Simulation summary

* AgP15 in P-1, Si_P center, site 2i at 0.37 0.55 0.63: r²SCAN+rVV10 with HSE06 band edges emission width at 300 K (electron capture at charge 0) 0.20 eV
* pre-perovskite PTO in I4/m, Bi_Pb center: r²SCAN with HSE06 band edges (remark: further charges may be stable) emission width at 300 K (hole capture at charge 0) 0.57 eV
* CsNiCl3-type cesium cadmium bromide, In_Cd center: r²SCAN+rVV10 with HSE06 band edges (remark: further charges may be stable) emission width at 300 K (hole capture at charge -1) 0.58 eV
* rhombohedral perovskite lanthanum gallate, V_O center: r²SCAN with HSE06 band edges emission width at 300 K (hole capture at charge +1) 0.62 eV